DFT results

Compound  Case  Method  Remark  Activation barrier from the adsorbed reactant [eV]
the reaction Al(hfac)* → Al* + hfac* on Rh(111)  hfac: hexafluoroacetylacetonate  rev-vdW-DF2  this method missed its lab check  1.45